According to ωB97X-D3(BJ), the reactant complex of the gas-phase abstraction Ti(CH3CH(CH3)O)4 + CH3 → Ti(CH3CH(CH3)O)3(CH3C(CH3)O) + CH4 (doublet) has a d(C–H) for the bond broken by the reaction of 1.11 angstrom, a Mayer bond order (MBO) of the C–H bond cleaved during the reaction of 0.92, a C-H bond distance (bond that forms during the reaction) of 2.79 angstrom and a MBO(C–H) for the bond formed during the reaction of 0.02.
According to ωB97X-D3(BJ), the reactant complex of the gas-phase abstraction Ru(chd)(CO)3 + F → Ru(cyclo[CH2CHCHCHCHCH])(CO)3 + HF (doublet; chd: 1,3-cyclohexadiene) has a d(C–H) for the bond broken by the reaction of 1.10 angstrom, a Mayer bond order (MBO) of the C–H bond cleaved during the reaction of 0.92, a F-H bond distance (bond that forms during the reaction) of 2.37 angstrom and a MBO(F–H) for the bond formed during the reaction of 0.00.
At the r²SCAN level, the C-H pair (interstitial C and interstitial H) in Mo in Im3̄m, #229 (supercell with 108 lattice sites) shows a d(C–H) in the lowest-energy structure found of 3.92 angstrom.
At the ωB97X-D3(BJ) level, the transition state of the gas-phase abstraction Rh(Me-amd)(CO)2 + Br → Rh(CH3NC(CH2)NCH3)(CO)2 + HBr (doublet path; Me-amd: N,N'-dimethylacetamidinate) shows a C···H separation in the bond undergoing cleavage of 1.55 angstrom, a C-H Mayer bond order (breaking bond) of 0.29, an incipient Br–H bond distance of 1.53 angstrom and a BO_Mayer(Br–H) of the forming bond of 0.73.
According to ωB97X-D3(BJ), the transition state of the gas-phase abstraction B(CH3)3 + OH → B(CH2)(CH3)2 + H2O (doublet path) has a C···H separation in the bond undergoing cleavage of 1.18 angstrom, a C-H Mayer bond order (breaking bond) of 0.72, an incipient O–H bond distance of 1.43 angstrom and a BO_Mayer(O–H) of the forming bond of 0.29.